DFT results

The recoil ejection of O from the surface of rearranged form of α-cristobalite SiO2(101) with NH2 (kick along the outward normal to the O atom, which has 2 O-Si bonds to the surface and lies 2.29 Å below the highest atom, 1.63 nm² cell at 0 K, one trajectory after a recoil of 12.33 eV) was studied in r2SCAN molecular dynamics, where its surface-normal KE of O (t = 56.78 fs) equals 1.28 eV, its surface-normal KE of O (t = 70.28 fs) equals 1.21 eV and its surface-normal KE of O (t = 83.78 fs) equals 1.18 eV.